DFT-r2SCAN predicts that spinel MgIn2O4 in Fd-3m has a magnetic moment of 0.00 μB/atom.

r2SCAN+rVV10 gives a (1-10) slab of ordered SbBr<sub>2.5</sub>Cl<sub>0.5</sub> in P1, No. 1 a surface energy of 0.14 J/m2.

r2SCAN+rVV10 gives SnCdRbCsTe<sub>4</sub> in I222, No. 23 a lattice thermal conductivity in its best direction at 300 K by the Boltzmann equation in r2SCAN of 1.22 W/(m K).

r2SCAN with the coupling to phonons gives InMgLa<sub>6</sub> in Fm-3m, No. 225 (spin-orbit: if heavy) a Sommerfeld coefficient γ in r2SCAN, with any correction for spin-orbit coupling of 61.07 mJ/(mol K²).